Simulation summary

crystal, symmetry, functional, result
CuGa3Nb2, "P63/mmc, no. 194", DFT (r2SCAN), CIE L* 78; a* (CIELAB colour) -2; colour coordinate b* 5; CIELAB chroma 5
AgCd, Pm-3m, DFT (r2SCAN), λ_dip (reflectance) 620 nm; reflectance at the dip 55 %